DFT results

| Crystal | Space group | System | Theory | Result | measured |
|---|---|---|---|---|---|
| trigonal Se$_{4}$Sn$_{2}$Te$_{2}$Zr | P3m1 | - | TM | electronic density of states near the Fermi level (within about 0.2 eV) 0.165 states/eV per atom | - |
| L12 MnNi$_{3}$ | - | under biaxial strain of -1.6% in the (001) plane | HSE06 | electronic density of states near the Fermi level (within about 0.2 eV) 0.305 states/eV per atom; spin polarisation near the Fermi level -21.77 %; maximum spin magnetic moment on a single atom 3.926 μB; total energy per atom referenced to zero strain 3.158 meV/atom; average in-plane normal stress (+ tensile, − compressive) -3.215 GPa | unstrained MnNi3 (Pm-3m): ordered moment = 3.18 μB (powder, for Mn, ordered, W = 0.905, neutron diffraction) |
| orthorhombic AsBGaSb | Pmm2 | 6 GPa | PBEsol | electronic density of states near the Fermi level (within about 0.2 eV) 0.071 states/eV per atom | - |
| K2YO6I | Fm-3m | +1% biaxial strain in the (001) plane | r2SCAN | V/N 14.1 A^3/atom | - |